Calculated properties

| formula | symmetry | system | functional | remark | longitudinal speed of sound in a polycrystal [km/s] | transverse speed of sound in a polycrystal [km/s] | elastic Debye temperature [K] | measured |
|---|---|---|---|---|---|---|---|---|
| Mn3FeZn2Al2 | Fmmm | - | r²SCAN | - | 5.867 | 3.438 | 478.7 | - |
| MnFeCd | Pnma | - | PBEsol | - | 4.066 | 1.994 | 273.8 | - |
| Sr₂HfIrO₆ | C2/m | - | PBEsol | - | 5.462 | 2.449 | 351.9 | - |
| fcc Cu | - | - | GFN1-xTB (tight binding) | - | 3.565 | 1.539 | 215.0 | longitudinal speed of sound 4700 m/s (typical value), transverse speed of sound 2325 m/s (fcc), Debye temperature 315 K (fcc, 298 K) |
| CaCe₂O₄ | Fd-3m | - | MACE-MPA-0+D3(BJ) (machine-learned potential) | - | 5.061 | 2.301 | 297.9 | - |
| Rb₂CuRhF₆ | Fm-3m | - | PET-MAD-S 1.6+D3(BJ) (machine-learned potential) | - | 4.310 | 1.835 | 255.1 | - |
| Gd₃SnN | Pm-3m | - | MACE-MPA-0 (machine-learned potential) | - | 4.201 | 2.395 | 278.5 | - |
| Fe4PtPd | F-43m | - | EAM (force field) | - | 5.341 | 2.732 | 392.5 | - |
| Sr₃SnS | Pm-3m | - | optB88-vdW | - | 4.250 | 2.521 | 252.3 | - |
| MnFePd₂ | I4/mmm | - | r²SCAN | not the ground state | 4.975 | 2.452 | 336.1 | - |
| Hf3VN | Pm-3m | - | PET-OMat-S (machine-learned potential) | - | 4.786 | 2.685 | 345.8 | - |
| Co₃PdNi₂ | P2/m | - | PBEsol | - | 6.151 | 3.352 | 497.0 | - |
| W₃Pt | Pm-3n | lattice fixed to that of V₃Pt | r²SCAN | - | 5.897 | 2.769 | 388.0 | - |
| BaTlO₃ | Pm-3m | - | MACE-MPA-0 (machine-learned potential) | - | 3.944 | 2.078 | 270.8 | - |
| Co₂Ir₄GaAl | P4/mmm | - | LDA | - | 4.903 | 2.219 | 318.6 | - |
| PtTe₂ | Pa-3 | - | PBEsol | - | 3.746 | 1.687 | 196.7 | - |
| Pd3Al | Pm-3m | - | MACE-MPA-0 (machine-learned potential) | - | 4.825 | 2.415 | 326.7 | - |
| V₄RhPt | F-43m | - | PET-OMat-S (machine-learned potential) | - | 5.548 | 3.019 | 420.1 | - |
| Ga₆PAs₅ | C2 | - | PBEsol | - | 5.060 | 2.953 | 346.9 | - |
| FeRhNi₂ | P4/mmm | - | PBEsol | - | 6.127 | 3.300 | 485.2 | - |
| SrTlO₃ | Pm-3m | lattice fixed to that of BaTlO₃ | MACE-MPA-0 (machine-learned potential) | - | 3.980 | 2.009 | 262.6 | - |
| rock-salt GaTe | Fm-3m | - | PET-MAD-S 1.6 (machine-learned potential) | - | 3.804 | 2.114 | 239.1 | GaTe (monoclinic, C2/m): Debye temperature 158 K |
| Pd₇Au | Fm-3m | - | PET-MAD-S 1.6 (machine-learned potential) | - | 4.058 | 1.709 | 231.8 | - |
| Y2CoPt | P4/mmm | on the lattice of Y2CoNi | PBEsol | - | 4.438 | 2.184 | 277.4 | - |
| CrMn₂Ni | Fm-3m | - | PBEsol | doubtful: the cell is unstable against strain in DFT | 5.523 | 2.553 | 382.0 | - |
| NaBaZnSb | F-43m | lattice fixed to that of NaBaHgSb | PET-OMat-S+D3(BJ) (machine-learned potential) | - | 2.881 | 1.525 | 160.6 | - |
| C15 PuNi2 | Fd-3m | - | MACE-MPA-0 (machine-learned potential) | doubtful: the cell is unstable against strain in DFT | 4.003 | 1.993 | 269.3 | - |
| CrCo3 | Pmmn | - | r²SCAN | doubtful | 5.999 | 3.619 | 534.2 | - |
| CuRh₂Te₄ | Fd-3m | - | MACE-MPA-0 (machine-learned potential) | - | 3.760 | 1.693 | 196.6 | - |
| Ga₂Sn₄BiAs | Aem2 | - | r²SCAN | - | 3.573 | 1.969 | 206.9 | - |
| Ir₇Ga | Fm-3m | - | SevenNet-0 (machine-learned potential) | - | 4.362 | 1.768 | 243.9 | - |
| SnCd3S4 | Pm | - | PBEsol | - | 3.397 | 1.399 | 160.2 | - |